Simulation summary

* ordered Al0.5Ga0.5Sb0.5As0.5 (Cmmm, orthorhombic): mTASK hole effective mass (harmonic mean over directions) 0.246 mₑ
* Ag2O3 (Fdd2, orthorhombic): GW (G0W0@r2SCAN) calculated largest eigenvalue gap in the neighborhood of the Fermi level 1.283 eV, calculated HOMO-LUMO energy gap ΔE_HL 1.283 eV
* Mg4MnPd5 (P4/mmm), (110) surface, 6.4 Å film: r2SCAN meta-GGA (remark: not the ground state) spin polarization around the Fermi energy -6.08 %, highest spin magnetic moment among all atomic sites 4.401 μ_B
* Ti2AgAl3 (R-3m, rhombohedral): r2SCAN+SOC (remark: doubtful) highest spin magnetic moment among all atomic sites 0.699 μ_B